CdMgS (43.75% Cd)/In$_{0.1875}$Al$_{0.6875}$Ga$_{0.125}$P heterostructure, coherently strained to (110)-oriented Ge
functional: HSE06 + spin-orbit coupling
hole barrier from Cd$_{0.4375}$Mg$_{0.5625}$S into In$_{0.1875}$Al$_{0.6875}$Ga$_{0.125}$P: -1.357 eV
calculated band gap E$_{g}$ of Cd$_{0.4375}$Mg$_{0.5625}$S: 3.257 eV
calculated band gap E$_{g}$ of In$_{0.1875}$Al$_{0.6875}$Ga$_{0.125}$P: 2.116 eV

CaHfO$_{3}$/Ba$_{0.5}$Sr$_{0.5}$TiO$_{3}$ heterostructure, coherently strained to (001)-oriented SrTiO$_{3}$
functional: a dielectric-dependent hybrid + spin-orbit coupling
hole barrier from CaHfO$_{3}$ into Ba$_{0.5}$Sr$_{0.5}$TiO$_{3}$: -0.659 eV
calculated band gap E$_{g}$ of CaHfO$_{3}$: 6.712 eV
calculated band gap E$_{g}$ of Ba$_{0.5}$Sr$_{0.5}$TiO$_{3}$: 3.300 eV